Calculated properties

r2SCAN meta-GGA predicts that Mg2AgSn [P4/mmm, no. 123] has an interband ε2 (0.5 eV) of 121, an interband ε2 (0.75 eV) of 47, an interband ε2 (1 eV) of 27, an interband ε2 (1.25 eV) of 14, an interband ε2 (1.5 eV) of 11 and an interband ε2 (2 eV) of 17.
r2SCAN meta-GGA gives La2NiZnC [P4/mmm, no. 123] an interband ε2 (0.5 eV) of 56, an interband ε2 (0.75 eV) of 41, an interband ε2 (1 eV) of 31, an interband ε2 (1.25 eV) of 25, an interband ε2 (1.5 eV) of 20 and an interband ε2 (2 eV) of 15.
r2SCAN meta-GGA predicts that La2CoPdN [P4/mmm, no. 123] has an interband ε2 (3 eV) of 9.6 and an interband ε2 (5 eV) of 7.7.
r2SCAN meta-GGA gives Pt2Ag5Au4 [P2/m, no. 10] an interband ε2 (3 eV) of 8.3 and an interband ε2 (5 eV) of 4.8.
r2SCAN+rVV10 predicts that LaRhBi2 [P4/nmm, no. 129] has an interband ε2 (3 eV) of 10 and an interband ε2 (5 eV) of 8.5.
r2SCAN meta-GGA predicts that Ba2Pd6ZnP [R-3m, no. 166] has an interband ε2 (0.5 eV) of 24, an interband ε2 (0.75 eV) of 20, an interband ε2 (1 eV) of 30, an interband ε2 (1.25 eV) of 27, an interband ε2 (1.5 eV) of 24 and an interband ε2 (2 eV) of 18.
r2SCAN meta-GGA gives In2Ga2Sn [C2/m, no. 12] an interband ε2 (0.5 eV) of 155, an interband ε2 (0.75 eV) of 99, an interband ε2 (1 eV) of 67, an interband ε2 (1.25 eV) of 56, an interband ε2 (1.5 eV) of 39 and an interband ε2 (2 eV) of 22.
r2SCAN meta-GGA gives SrPt2Ga5 [Immm, no. 71] an interband ε2 (3 eV) of 10 and an interband ε2 (5 eV) of 7.3.
r2SCAN meta-GGA gives Sc2RuSn2 [C2/m, no. 12] an interband ε2 (0.5 eV) of 44, an interband ε2 (0.75 eV) of 32, an interband ε2 (1 eV) of 28, an interband ε2 (1.25 eV) of 27, an interband ε2 (1.5 eV) of 23 and an interband ε2 (2 eV) of 19.
r2SCAN meta-GGA predicts that La4Ir2Ge [I-42d, no. 122] has an interband ε2 (0.5 eV) of 61, an interband ε2 (0.75 eV) of 28, an interband ε2 (1 eV) of 24, an interband ε2 (1.25 eV) of 25, an interband ε2 (1.5 eV) of 25 and an interband ε2 (2 eV) of 23.
r2SCAN meta-GGA predicts that TiPt8 [I4/mmm] has an interband ε2 (0.5 eV) of 96, an interband ε2 (0.75 eV) of 62, an interband ε2 (1 eV) of 53, an interband ε2 (1.25 eV) of 40, an interband ε2 (1.5 eV) of 40 and an interband ε2 (2 eV) of 30.
r2SCAN meta-GGA gives Co5Zn3 [Cmmm, no. 65] an interband ε2 (0.5 eV) of 81, an interband ε2 (0.75 eV) of 60, an interband ε2 (1 eV) of 41, an interband ε2 (1.25 eV) of 30, an interband ε2 (1.5 eV) of 24 and an interband ε2 (2 eV) of 18.
r2SCAN meta-GGA gives VCr2PtN [P4/mmm, no. 123] an interband ε2 (3 eV) of 16 and an interband ε2 (5 eV) of 8.7.
r2SCAN meta-GGA predicts that ErRh4B4 [P42/nmc] has an interband ε2 (3 eV) of 16 and an interband ε2 (5 eV) of 8.4.
r2SCAN meta-GGA predicts that Zr2Pd2Cu2InGa [P-4m2, no. 115] has an interband ε2 (3 eV) of 11 and an interband ε2 (5 eV) of 14.
r2SCAN meta-GGA gives InGa2 [P6_3/mmc, no. 194] an interband ε2 (0.5 eV) of 232, an interband ε2 (0.75 eV) of 132, an interband ε2 (1 eV) of 78, an interband ε2 (1.25 eV) of 66, an interband ε2 (1.5 eV) of 42 and an interband ε2 (2 eV) of 16.
r2SCAN meta-GGA predicts that Sc2PdPtGa4 [Amm2, no. 38] has an interband ε2 (3 eV) of 12 and an interband ε2 (5 eV) of 8.9.
r2SCAN meta-GGA predicts that CeRu2Ge2 [I4/mmm, no. 139] has an interband ε2 (3 eV) of 11 and an interband ε2 (5 eV) of 9.5.
r2SCAN meta-GGA predicts that MgRhAuIn [P4mm, no. 99] has an interband ε2 (3 eV) of 9.7 and an interband ε2 (5 eV) of 5.7.
r2SCAN meta-GGA predicts that Pt4Sn5 [P6_3/mmc, no. 194] has an interband ε2 (3 eV) of 14 and an interband ε2 (5 eV) of 8.2.
r2SCAN meta-GGA predicts that LaNiZn [C2/m, no. 12] has an interband ε2 (0.5 eV) of 67, an interband ε2 (0.75 eV) of 49, an interband ε2 (1 eV) of 37, an interband ε2 (1.25 eV) of 31, an interband ε2 (1.5 eV) of 26 and an interband ε2 (2 eV) of 17.
r2SCAN meta-GGA gives Pt2CdZn [P4/mmm] an interband ε2 (0.5 eV) of 12, an interband ε2 (0.75 eV) of 10, an interband ε2 (1 eV) of 13, an interband ε2 (1.25 eV) of 17, an interband ε2 (1.5 eV) of 18 and an interband ε2 (2 eV) of 15.
r2SCAN+rVV10 gives In2Bi [Fmmm, no. 69] an interband ε2 (3 eV) of 8.5 and an interband ε2 (5 eV) of 1.9.
r2SCAN meta-GGA gives La6CoRu2Au [R3, no. 146] an interband ε2 (3 eV) of 14 and an interband ε2 (5 eV) of 5.7.
r2SCAN+rVV10 gives BiZr2Se6 [C2/m, no. 12] an interband ε2 (3 eV) of 9.8 and an interband ε2 (5 eV) of 12.
r2SCAN meta-GGA gives Zr5Ge2Si2 [Cmce, no. 64] an interband ε2 (3 eV) of 14 and an interband ε2 (5 eV) of 10.
r2SCAN meta-GGA gives Mg2NiRhSb2 [Ibam, no. 72] an interband ε2 (0.5 eV) of 47, an interband ε2 (0.75 eV) of 27, an interband ε2 (1 eV) of 22, an interband ε2 (1.25 eV) of 16, an interband ε2 (1.5 eV) of 9.9 and an interband ε2 (2 eV) of 8.4.
r2SCAN meta-GGA predicts that Ba2Pt5P [I4mm, no. 107] has an interband ε2 (0.5 eV) of 5.1, an interband ε2 (0.75 eV) of 7.4, an interband ε2 (1 eV) of 15, an interband ε2 (1.25 eV) of 15, an interband ε2 (1.5 eV) of 13 and an interband ε2 (2 eV) of 20.
r2SCAN+rVV10 gives Y6BiAs2Te3 [C2/m, no. 12] an interband ε2 (0.5 eV) of 43, an interband ε2 (0.75 eV) of 17, an interband ε2 (1 eV) of 10, an interband ε2 (1.25 eV) of 5.6, an interband ε2 (1.5 eV) of 3.9 and an interband ε2 (2 eV) of 5.3.
r2SCAN meta-GGA predicts that C14 Laves phase KAg2 has an interband ε2 (0.5 eV) of 40, an interband ε2 (0.75 eV) of 12, an interband ε2 (1 eV) of 16, an interband ε2 (1.25 eV) of 14, an interband ε2 (1.5 eV) of 11 and an interband ε2 (2 eV) of 14.
r2SCAN meta-GGA gives FePt4 [I4/m, no. 87] an interband ε2 (3 eV) of 15 and an interband ε2 (5 eV) of 5.6.
r2SCAN meta-GGA gives Ca3Pd3Ag [Cmcm, no. 63] an interband ε2 (0.5 eV) of 46, an interband ε2 (0.75 eV) of 29, an interband ε2 (1 eV) of 36, an interband ε2 (1.25 eV) of 19, an interband ε2 (1.5 eV) of 15 and an interband ε2 (2 eV) of 11.